SnSeS (Pmn2₁)
functional: r2SCAN
magnetic moment per atom: 0.00 μB/atom